Calculated properties

| Crystal | Case | Method | Remark | In-plane 2D polarization [pC/m] | Effective charge of a metal atom over its polar displacement [e] |
|---|---|---|---|---|---|
| monolayer TiOBr2 in the NbOI2 structure | initialized with a polar distortion and relaxed | HSE06 on r²SCAN+rVV10 geometries | not checked against measurements | 193 | 8.9 |
| monolayer GeSe in the SnS structure | ε_xx = ε_yy = -2%, geometry optimized from a polar structure | DFT (r2SCAN) | not checked against measurements; the polarization's branch is taken from another method; another form is lower than the polar one | 525 | 4.8 |